Calculated properties

Crystal; Case; Functional; Remark; Work function shift relative to the uncoated surface [eV]
clean Cu(100); ordered monolayer of the thiol C12H26S (R-SH → RS* + ½ H2, R = dodecyl), 4.51 molecules per nm², 2 per cell; BEEF-vdW on rev-vdW-DF2 geometries; "this kind of calculation missed its lab check; without the metal adatoms that real thiolates bind; such changes were mostly too negative"; -1.74